First-principles data

According to TASK, tetragonal TaSiSb (space group P4/nmm) has a D(E) averaged from about 0.2 eV below to about 0.2 eV above EF of 0.169 states/eV per atom. At the DFT (LDA) level, orthorhombic black phosphorus (-0.75% [100] uniaxial strain) shows a D(E) averaged from about 0.2 eV below to about 0.2 eV above EF of 0.053 states/eV per atom, an energy relative to the unstrained structure of 0.456 meV per atom and a uniaxial normal stress (compression negative) of -1.085 GPa. At the DFT (PBEsol) level, tetragonal Sn2ZrY3 (space group P-4m2) (at the lattice parameters of Sc3ZrSn2) shows a D(E) averaged from about 0.2 eV below to about 0.2 eV above EF of 0.742 states/eV per atom. According to r²SCAN+SOC, Au2AgNiIn2 (space group C2) has a D(E) averaged from about 0.2 eV below to about 0.2 eV above EF of 0.407 states/eV per atom. At the r²SCAN+SOC level, orthorhombic Ga3SbNAs3 (space group Pmm2) shows a D(E) averaged from about 0.2 eV below to about 0.2 eV above EF of 0.396 states/eV per atom. At the OFR2 level, Cu3Ni3Sn2 (space group Fmmm) (+1.5% biaxial strain in the (100) plane) shows a D(E) averaged from about 0.2 eV below to about 0.2 eV above EF of 0.578 states/eV per atom. According to vdW-DF3-opt1, Ni5SnSb (space group P4/mmm) (on the lattice of Pt5SnSb) has a D(E) averaged from about 0.2 eV below to about 0.2 eV above EF of 0.775 states/eV per atom. At the DFT (LDA) level, LaSnN (space group P4/nmm) shows a D(E) averaged from about 0.2 eV below to about 0.2 eV above EF of 0.883 states/eV per atom. According to DFT (r2SCAN), Zr3SiSe (space group Cmcm) has a D(E) averaged from about 0.2 eV below to about 0.2 eV above EF of 0.455 states/eV per atom. At the hybrid DFT (HSE06) level, tetragonal Al3Ni4Hf (space group P4/mmm) shows a D(E) averaged from about 0.2 eV below to about 0.2 eV above EF of 0.329 states/eV per atom. According to DFT (LDA), orthorhombic TaHfSi (space group Fmmm) has a D(E) averaged from about 0.2 eV below to about 0.2 eV above EF of 0.531 states/eV per atom and a total-energy difference E − E_P4/nmm of -2.28 meV per atom. According to DFT (LDA), cubic ZnRuHf2 (space group Fm-3m) has a D(E) averaged from about 0.2 eV below to about 0.2 eV above EF of 0.550 states/eV per atom and a mean Fermi speed of 4.425 10⁵ m/s.